## wolframite-type MgWO4 (P2/c), (001) surface, 9.9 Å film
GGA-PBEsol results
E_surf: 1.23 J/m2

## BaCdPF (P4/nmm), (100) surface, 13.1 Å film
GGA-PBEsol results
ionization energy: 3.62 eV

## WMo3Co4 (P-6m2), Pt(Co) (next to 6 Co, 3 Mo and 3 W), with 25% platinum
r²SCAN results
spin polarization around the Fermi energy: -17.13 %

## platinum ditelluride (PtTe2) (P-3m1), Bi(Te), 1/18 substitution
PBE+D3(BJ) results
substitution energy E_sub: 0.14 eV

## Mg5ZnO6 (C2/m), (100) surface, 4.5 Å film
GGA-PBE results
theoretical bandgap energy: 0.56 eV

## Li2CdGeSe4 (I-42m), Zn(Cd), 1/5 substitution
PBEsol+D3(BJ)-ATM results
substitution energy E_sub: -0.08 eV

## WSTe (R3m), two-dimensional (2D) nanosheet, thickness of 4 layers
PBE+D3(BJ) results
remark: doubtful
work function: 3.02 eV

## GaAlN2 (P-4m2), (1 0 0) surface plane, 7.9 Å thick film
DFT-LDA results
electron affinity: 4.01 eV

## HgSbS3 (P-1)
MACE-MPA-0+D3(BJ) (machine-learned potential) results
remark: without LO-TO splitting
highest phonon wavenumber at q = 0 (without LO–TO splitting): 377 1/cm

## CdMgTe2 (P3m1)
GGA-PBE results
theoretical maximum bandgap in the neighbourhood of the Fermi energy: 1.229 eV
theoretical energy gap between occupied and unoccupied states: 1.229 eV

## GaAlSbAs (Cm)
PW91 results
theoretical bandgap energy: 0.39 eV

## osmium diselenide (OsSe2) (Pa-3)
GGA-PBE results
remark: doubtful: it includes the strain energy of another functional's geometry
ΔE_f: -0.16 eV atom⁻¹
experiment: formation enthalpy -120.1 kJ/mol (298.15 K)

## FeNi4 (C2/m), (1 0 0) surface plane, 3.6 Å thick film
EAM (force field) results
E_surf: 1.98 J/m2

## TiTaNbC3 (Imm2), neutral C vacancy (site 2 of 3), 30-atom cell, from the pure elements
r²SCAN results
remark: doubtful: it includes the strain energy of another functional's geometry
formation energy: 0.68 eV

## barium diselenide (BaSe2) (C2/c), (0 1 0) surface plane, 7.2 Å thick film
HSE06@PBE results
electron affinity: 2.74 eV

## hafnium silicon telluride (HfSiTe) (P4/nmm), Br(Te), 1/8 substitution
PET-OMAD-S (machine-learned potential) results
remark: doubtful: it includes the strain energy of another functional's geometry
substitution energy E_sub: -0.55 eV